Simulation summary

[revTPSS] Ba2TlNbO6 [Fm-3m]: calculated bandgap energy = 2.6 eV
[PBEsol] ordered In2.5Ga0.5AlNP3 [Cm]: calculated bandgap energy = 0.0 eV